Calculated properties

| formula | space group | system | theory | remark | result |
|---|---|---|---|---|---|
| Pd₃Te₄ | No. 166 | - | LDA | doubtful: it includes the strain energy of another functional's geometry | energy of formation -0.25 eV per atom |
| Cu2ZnGa2S5 | Cm | - | r²SCAN | - | energy of formation -0.76 eV per atom |
| Ag₂Mg₂Sn₂Sr (10-10) | No. 166 | 5.4 Å film | LDA | doubtful: it includes the strain energy of another functional's geometry | surface energy 0.98 J/m² |
| BaMgNa₂O₈P₂ | No. 147 | Sb incorporated on the P sublattice (SbP), 25% Sb | LDA | - | theoretical widest gap near the Fermi level 3.172 eV; theoretical gap between filled and empty levels 3.172 eV |
| ClCsK₂O | No. 127 | - | PBEsol | - | mean electron mass 0.38 electron masses |
| Ba₃C₃IrN₃ | No. 176 | - | N12-SX | - | theoretical band gap 1.25 eV |
| AlGa₂Ni₃ (11-20) | No. 164 | 8.1 Å film | HSE06 | - | theoretical band gap 0.00 eV |
| KNbO₄Rb₂ | No. 121 | neutral interstitial H atom (Hᵢ), 32-atom cell | r²SCAN | doubtful | net spin moment of the cell 0.185 μB; largest spin moment on one atom 0.007 μB |
| ordered ZnCuSn₁.₅Si₀.₅P₄ | No. 5 | - | PET-MAD-S 1.6 (machine-learned potential) | - | energy of formation -0.17 eV per atom |
| CrLi₂NaO₄ | No. 121 | - | TASK | - | largest spin moment on one atom 1.054 μB |
| CuO₈P₂Sr₂ (001) | No. 12 | 18.8 Å film | HSE06 | not the ground state | ionization potential 7.11 eV |
| cesium dibromoiodide (10-10) | No. 166 | 14.8 Å film | HSE06 | - | mean distance to the nearest neighbour 2.961 Å; distance between the film's outermost nuclei 13.64 Å; shortest distance between two atoms 2.625 Å |
| Ni₉Sb₂Ti | No. 123 | neutral antisite Ti on the Ni sublattice (TiNi) (site 4 of 4), 48-atom cell, from the pure elements | OFR2 | doubtful: it includes the strain energy of another functional's geometry | defect formation energy 0.28 eV |
| FrH₅Rb₄ (100) | No. 71 | 4.2 Å film | HSE06 | - | theoretical band gap 3.01 eV |
| ordered Pt₂Ge₀.₂Si₀.₈ | No. 12 | Cu incorporated on the Pt sublattice (CuPt) (next to 1 Ge, 6 Pt and 3 Si), 5% Cu | r²SCAN | - | lattice constant a 20.60 Å; lattice constant b 5.557 Å; lattice constant c 4.119 Å; mean distance from the doped site to its 10 nearest neighbours 2.698 Å; change in volume per atom -0.325 % |
| Ag₂CdO₄ | No. 88 | - | MACE-MPA-0 (machine-learned potential) | - | shear modulus (Hill average) 35.29 GPa; Young's modulus (Hill average) 94.03 GPa; elastic constant C11 151.1 GPa; elastic constant C12 68.75 GPa; elastic constant C13 62.22 GPa; elastic constant C33 152.1 GPa |